compound & symmetry & case & theory & remark & result \\
\hline
rupture of the Si(OH)-Si backbond by OH⁻ in an aqueous medium at a dimer of Si(100) modeled as a Si9 cage with H termination & - & 3 additional explicit water molecules, 1 M etchant, associative mechanism & r2SCAN-D4/SMD//B3LYP-D4 & this method missed its lab check & Gibbs free energy change from the separated reactants to the product complex at 25 °C -96.6 kJ/mol \\
amorphous oxide of In and Zn in the atomic ratio 1:3 & - & O atom (neighbours In at 2.16 Å (which has 6 O), In at 2.16 Å (6 O), In at 2.18 Å (5 O), In at 2.32 Å (6 O)), pristine, quenched model 1 & HSE06 ΔSCF on r2SCAN geometries & not checked against measurements; a learned potential made the glass & O 1s core-level binding energy shift relative to the O average in the defect-free film -0.20 eV \\
(NH)_S defect in isolated 1L 1T-HfS$_{2}$ & - & - & rev-vdW-DF2 & not checked against measurements & formation energy when neutral (from N2 gas, H2 gas and α-S) 0.04 eV \\
cubic diamond (C) & - & La$_{\mathrm{C}}$ center, charge state -1, free-carrier scattering neglected, defect concentration 1 × 10²⁰ cm⁻³ & r2SCAN + T-matrix and Boltzmann transport & this method missed its lab check on dopants that give free carriers & lattice thermal conductivity at 300 K with a boundary scattering length of 20 nm 58.0 W m⁻¹ K⁻¹; lattice thermal conductivity at 300 K with a boundary scattering length of 100 nm 145 W m⁻¹ K⁻¹; lattice thermal conductivity at 300 K with a boundary scattering length of 1000 nm 252 W m⁻¹ K⁻¹ \\
Ir(100) with one top-layer Ir atom replaced by N & - & N does not stay on-site when relaxed & rev-vdW-DF2 & this method missed its lab check on pure metals; the real surface reconstructs, unlike this one & ΔE$_{sub}$ (N from NH$_{3}$(g) − 3/2 H$_{2}$(g), Ir to Ir(s)) 1.17 eV; segregation energy E$_{seg}$ with respect to the same type of site at a depth of 3.8 Å (negative if this site is favoured) -3.55 eV \\
GaN:Se (P6₃mc) with [Se] = 9.2×10²⁰ cm⁻³ (2.08% of N sites) & - & periodic neutral impurities, r2SCAN lattice of the undoped host, spin-orbit coupling neglected & TASK on r2SCAN geometries & not checked against measurements & Fermi energy above the conduction band edge for jellium doping of the pure host to the same electron density 1.161 eV \\
Si2ON2 & Cmc21 & interstitial Fe & r²SCAN & - & iron Bader net charge at a total defect charge of +2 1.38 e; iron Bader net charge at a total defect charge of +1 0.83 e; iron Bader net charge at a total defect charge of -1 -0.19 e; iron Bader net charge at a total defect charge of -2 -0.70 e; iron Bader net charge at a total defect charge of -3 -0.71 e \\
[Sn(OH)$_{3}$(H$_{2}$O)$_{3}$]+ in water & - & octahedral, S = 0 & B3LYP-D4/C-PCM with no outer waters & - & highest ν$_{harm}$ 3793 cm^-1 \\
amorphous Ga2O3 & - & Ga atom (with a share of the trapped electrons; neighbours O at 1.96, 1.97, 1.98 and 2.17 Å; nearest metal Ga at 2.52 Å; 1.72 Å from the defect) at an O vacancy (charge 0; the missing O was bonded to 3 Ga; nearest metals Ga at 1.3 Å, Ga at 1.7 Å, Ga at 2.4 Å, Ga at 3.3 Å and Ga at 3.7 Å) & HSE06 ΔSCF on r2SCAN geometries & not checked against measurements; a learned potential made the glass & Ga 2p core-level binding energy shift relative to the Ga average in the defect-free film -0.39 eV \\
loss of one Br atom from adsorbed SiBr$_{2}$I to the surface, forming SiBrI* and Br*, on Si-terminated NbSi$_{2}$(10$\bar{1}$2) & - & - & harmonic transition-state theory on optB88-vdW//rev-vdW-DF2 & the same calculation in rev-vdW-DF2 missed its lab check on barriers & lg(k$_{fwd}$/s⁻¹) at 200 °C 9.4; lg(k$_{fwd}$/s⁻¹) at 300 °C 9.9; lg(k$_{fwd}$/s⁻¹) at 400 °C 10.3; 300 °C reverse rate constant per site at unit coverages, log10(k/s⁻¹) 6.9 \\
amorphous form of InGaZnO$_{4}$ & - & O atom (neighbours Ga at 1.91 Å (which has 5 O), In at 2.10 Å (5 O), In at 2.17 Å (6 O); 2.4 Å from the defect) at an O vacancy holding one H (charge +1; as H on metal; the missing O was bonded to 1 In and 3 Ga; nearest metals Ga at 2.0 Å, Ga at 2.3 Å, Ga at 2.4 Å, In at 2.5 Å and Ga at 3.7 Å) & LAK on r2SCAN geometries & such values missed their lab check; a learned potential made the glass & ¹⁷O quadrupole coupling constant (C_Q) 5.93 MHz; η$_{Q}$ 0.18 \\
F-Si(100) surface (2×1, 1 F on each dimer atom) & - & etch step (*Si)2(*SiF)SiF + H2O(g) + H2O(g) → (*Si)2(*SiF)Si(OH) + HF(g) + H2O(g) (H2O replacing F, with a second H2O as the proton's relay), cell area 1.18 nm² & HSE06-D3(BJ)//r2SCAN+rVV10 with a CCSD(T) cluster correction & r2SCAN+rVV10 missed its lab check on barriers; the saddle covers only part of the step & barrier height ΔE‡ above the adsorbed pre-reaction complex 0.59 eV; energy of the transition state with respect to the infinitely separated reactants -0.40 eV; reverse barrier from the adsorbed products 0.27 eV; overall activation barrier including desorption (largest uphill energy difference from any state to a later one) 1.27 eV \\
polar orthorhombic (Pca21) HfO2 & - & (001) film at -1% biaxial strain & r2SCAN+rVV10 & - & volume per cation 32.65 Å³; mean polar displacement of the anions from their fluorite sites 0.294 Å; average in-plane normal stress, (σ$_{1}$ + σ$_{2}$)/2, tension positive -5.1 GPa \\
calcium and tantalum co-doped zinc blende GaN, 4.17 at.% Ca and 2.08 at.% Ta on the cation sublattice & - & 0 GPa, Ga$_{45}$Ca$_{2}$TaN$_{48}$ quasirandom supercell, single configuration & LDA & not checked against measurements & energy relative to the wurtzite phase 27.2 meV per formula unit \\
sapphire (Al$_{2}$O$_{3}$) & - & In$_{\mathrm{Al}}$ center, defect charge -2, In relaxes away from the ideal site & r2SCAN + T-matrix & not checked against measurements; the defect's scattering is probably a little low; a weak resonance can come from the cell's size & frequency of resonant phonon scattering 3.3 THz \\
initially bare Si0.5Ge0.5(100), with buckled dimers (p(2×2)), after adsorbing 9.8 Br per nm² & - & reaction Br(g) → Br(surface), 1.23 nm² supercell & RPBE//r2SCAN+rVV10 & r2SCAN+rVV10 missed its lab check on metals; a rebuilt layer, which a real surface needn't reach; one random arrangement of the alloy & mean energy of reaction for building up this coverage from zero -2.31 eV \\
BaCu$_{8}$As$_{4}$ & I4/m & geometry optimized at the r²SCAN level & LAK + Boltzmann transport with a constant relaxation time & the same calculation in r2SCAN missed its lab check on Hall coefficients for a constant mean free path; so anisotropic that a polycrystal's value can lie far from the mean & normal Hall coefficient at 295 K (low field along a, negative for n-type conduction) 4.82 ×10⁻¹⁰ m³/C; normal Hall coefficient at 295 K in a weak magnetic field parallel to c (negative for n-type conduction) 10.8 ×10⁻¹⁰ m³/C; ordinary Hall effect (OHE) coefficient averaged over orientations at 295 K (weak field, negative for electrons) 6.82 ×10⁻¹⁰ m³/C \\
interstitial H near the interface of amorphous Al2O3 on amorphous InGa3Zn2O8 & - & 4.0 Å into the amorphous InGa3Zn2O8 from interface 1, bonded to 1 O at charge +1, bonded to 1 Ga + 1 Zn at charge -1 & HISS & one site in one model; one charge is only metastable; includes a wider rearrangement of the stack; the same calculation in HSE06 missed its lab check & (+1/0) charge transition level above the VBM of amorphous InGa$_{3}$Zn$_{2}$O$_{8}$ 6.83 eV \\
4H-SiC & P6$_{3}$mc & N$_{\mathrm{i}}$ center, 4H polytype, charge +2, spin 1/2, about Cs symmetry, nucleus: N with 1 C at 1.27 Å and 2 Si at 1.84 Å, part of the defect and with the most spin & HSE06 & - & nitrogen-14 hyperfine interaction tensor eigenvalue closest to zero -5.14 MHz; nitrogen-14 hyperfine interaction tensor eigenvalue with the middle absolute value -6.10 MHz; largest-magnitude principal value of the ¹⁴N hyperfine tensor 75.1 MHz; core spin-polarisation contribution to the ¹⁴N Fermi contact term -27.5 MHz \\
a-SiCN:H with 39 at.% H (modeled as Si$_{36}$N$_{22}$C$_{28}$H$_{54}$) & - & reaction Si-N + H2O → Si-OH + H-N of one molecule with one Si-N bond, one bond picked for low TS energy, r = 1.75 Å, attacked Si coordination: 1 H + 3 N, leaving N coordination: 3 Si (113°, 122° to the bond) & r2SCAN+rVV10 & the glass is a bond-switching model; the highest of 2 saddles & zero-point energy (ZPE) contribution to the transition state energy, referenced to the isolated molecule and the empty glass -0.02 eV \\
adsorbed cyclo[C(CH$_{3}$)(Si)CHCHCHCH] on the Si-terminated PtSi(011) surface (axes b < a < c) & - & - & r2SCAN+rVV10//rev-vdW-DF2 & the same calculation in rev-vdW-DF2 missed its lab check & reaction energy to form it from the gases CH$_{4}$, SiH$_{4}$ and H$_{2}$ 5.75 eV \\
Cu substituting for Al at the coincidence interface of Al3Sc(111) with N-terminated TiN(111) & - & one solute atom per 0.87 nm², matched at 1:4 surface cells, rotated by 0°, TiN strained by -3.4% and -3.4% & RPBE & not checked against measurements; an idealized interface, with no sites tried inside the TiN & energy of the solute at its most stable segregation site minus that on a substitutional site in bulk Al$_{3}$Sc 0.09 eV \\
dissociative (e,2e) ionization of gas-phase W(CF$_{3}$)F$_{5}$ to CF$_{3}$⁺ and neutral WF$_{5}$ & - & - & r2SCAN-D4//ωB97X-D3(BJ) & not checked against measurements & thermochemical threshold at 0 K 11.09 eV \\
homogeneous gas-phase protolytic reaction between TiCl$_{4}$ and HCOOH producing Ti(HCOO)Cl$_{3}$ and HCl & - & - & ωB97M-V on a saddle from the learned potential OrbMol-v2 & not checked against measurements; DFT didn't confirm this saddle & electronic energy of the singlet transition state relative to the separated reactants 18.9 kJ/mol \\
amorphous oxide of In and Zn in the atomic ratio 1:5 & - & O atom (bonded to 1 In and 3 Zn; 3.77 Å from the defect) at interstitial H (charge +1; as a hydroxyl; nearest metals Zn at 2.4 Å, In at 2.8 Å, Zn at 2.8 Å, Zn at 2.8 Å and In at 2.9 Å) & r²SCAN & such values missed their lab check; a learned potential made the glass; includes a lasting rearrangement of the glass; the sign means little, as η is near 1 & ¹⁷O quadrupole coupling constant (C_Q) 2.70 MHz; η$_{Q}$ 0.99 \\
ordered Hf$_{0.5}$Zr$_{0.5}$O$_{2}$ & Pc & Ta$_{\mathrm{Hf}}$ center, polar orthorhombic phase, Hf and Zr in alternate (001) planes, charge +1, atom: Hf with 7 O at 2.03 to 2.24 Å, 3.8 Å from the defect & HSE06 ΔSCF on r2SCAN geometries & such values missed their lab check, which had only other elements; the frozen core may make Hf's shifts 10 to 20% too large & Hf 4f binding energy shift with respect to the pristine bulk 0.20 eV \\
N,N'-dimethylacetamidinate (Me-amd) dissociation Al(Me-amd)(CH$_{3}$)* → Al(CH$_{3}$)* + Me-amd* on Al/Ir-terminated IrAl(110) & - & Me-amd: N,N'-dimethylacetamidinate & RPBE//rev-vdW-DF2 & this method puts whole depositions too far uphill & Δ$_{r}$E for separately adsorbed species 0.01 eV \\
a-InGaZnO (In:Ga:Zn = 2:1:1) & - & O atom (neighbours Zn at 1.97 Å (which has 4 O), In at 2.06 Å (5 O), In at 2.12 Å (5 O)), no defects, quench #1, broadening = 1 eV, energy calibrated to expt. ZnO peak & r2SCAN with half a core hole & not checked against measurements; a learned potential made the glass & O K-edge absorption intensity at the top of peak 1 of 4 (as a cross section) 0.93 Mb; O K-edge absorption cross section at the 2nd of 4 peaks 0.84 Mb; absolute height of the 3rd of 4 oxygen K-edge absorption peaks 0.90 Mb; photoabsorption cross-section σ at O K-edge peak 4 of 4 0.42 Mb \\
F dopant at the O site of amorphous In-Ga-O with cation ratio In:Ga = 1:1 & - & threefold O site in the pristine host with Ga at 1.83 Å and In at 2.11 and 2.16 Å, E$_{F}$ = E$_{C}$, ½F$_{2}$ and ½O$_{2}$ as references & HISS & a learned potential made the glass; not checked against measurements; one site in one model; includes a lasting rearrangement of the glass & defect formation energy E^f[X^q] for q = -1 0.28 eV \\
the gas-phase dissociative electron attachment e⁻ + Mo(C2H4) → Mo⁻ + C2H4 & - & - & r2SCAN-D4//ωB97X-D3(BJ) & not checked against measurements & thermochemical threshold at 0 K 0.56 eV \\
gas-phase reaction PtF4 → PtF3 + F & - & - & ωB97M-V//PBE0-D3(BJ) & not checked against measurements; spin-orbit coupling is treated only roughly & enthalpy of bond dissociation at 298 K 269.2 kJ/mol; ΔG (298 K, 1 bar) 224 kJ/mol; ΔG (500 K, 1 bar) 194 kJ/mol; ΔG (700 K, 1 bar) 164 kJ/mol \\
α-quartz SiO2 & P3221 & C on O's site next to Mg on Si's site, charge +1, C1 symmetry & r²SCAN & - & shortest C–O bond length at the defect (72-site supercell, single k-point) 1.351 Å; total spin magnetic moment 1 μ_B \\